Calculated properties

Within PET-MAD, In3Zn10Au14Li (space group P1) (temperature: 600) is found to have a spread in axial thermal expansivity (largest minus smallest) from 300 to 600 K, by molecular dynamics with a foundation-model potential of 3.7 ×10⁻⁶ K⁻¹.